r²SCAN+U gives Cu2NiO4 (space group I41/a) a maximum spin moment within an atomic sphere of 1.70 Bohr magnetons.